Calculated properties

When a defect pair of boron replacing silicon and hafnium replacing silicon in β-Si3N4 (charge 0, spin 1/2, about Cs symmetry, nucleus: Si with 4 N at 1.73 to 1.75 Å, 3.31 Å from the atom with the most spin, mean of 2 alike) is calculated with r2SCAN on HSE06 geometries, the net spin within the atom's Voronoi cell is 0.000 electrons.